DFT (r2SCAN) predicts that a (010)-oriented surface of RbAgHgSe$_{2}$ (space group C2/m, #12) (slab thickness = 6.6 Å) has an ionization energy of 4.5 eV.

DFT (PBEsol) predicts that V$_{5}$MoFe$_{4}$ (space group P4/mmm, #123) has a density of states within about 0.2 eV of the Fermi energy of 1.101 states/eV per atom, a spin polarization near E$_{F}$ of 49.15 %, a polycrystalline shear modulus in the Voigt-Reuss-Hill approximation of 77.41 GPa, an isotropic Young's modulus in the Voigt–Reuss–Hill (VRH) scheme of 209.2 GPa, an elastic constant C$_{11}$ of 349.1 GPa and an elastic constant C$_{12}$ of 197.0 GPa.

PET-OMat-S (machine-learned potential) gives a neutral sulfur-on-selenium antisite (S$_{\mathrm{Se}}$) in MoVS$_{3}$Se (space group Pmm2, #25) (relative to the pure elements, supercell of 24 atoms) (remark: doubtful: it includes the strain energy of another functional's geometry) an energy of formation of -0.4 eV.

PET-OMat-S (machine-learned potential) gives W5MoAl2 (space group P-4m2) a polycrystalline shear modulus in the Voigt-Reuss-Hill approximation of 117.1 GPa, an isotropic Young's modulus in the Voigt–Reuss–Hill (VRH) scheme of 302.1 GPa, an elastic constant C$_{11}$ of 467.1 GPa, an elastic constant C$_{12}$ of 137.0 GPa, an elastic constant C$_{13}$ of 116.3 GPa and an elastic constant C$_{33}$ of 480.3 GPa.